Task: estimate the ωB97X-D3(BJ) result for the vapor-phase conversion of WH(CH3)5 and SiH4 into WH2(CH3)4 and SiH3CH3 by exchange of ligands.
Answer: W-H distance (new bond in the first product) 1.68 Å, W-H Mayer bond order (new bond in the first product) 0.92, Hirshfeld charge on the W in the first product 0.54 e, Si-C distance (new bond in the second product) 1.87 Å, Si-C Mayer bond order (new bond in the second product) 1.10 and Hirshfeld charge on the Si in the second product 0.31 e

Q: What does ωB97X-D3(BJ) give for the gas-phase ligand exchange WH2Cl4 + BH3 → WH3Cl3 + BH2Cl?
A: The W-H distance (new bond in the first product) is 1.66 Å, the W-H Mayer bond order (new bond in the first product) is 0.89 and the Hirshfeld charge on the W in the first product is 0.44 e.